DFT results

We ran r²SCAN on Zr$_{3}$MoRh$_{2}$ (P-3m1) and found that its nearest neighbours (Zr–Mo) is 2.77 Å and its nearest neighbours (Zr–Rh) is 2.82 Å.
We ran r²SCAN on Rb$_{2}$PaMoO$_{6}$ (I4/mmm) and found that its net moment is 0.00 μB/atom.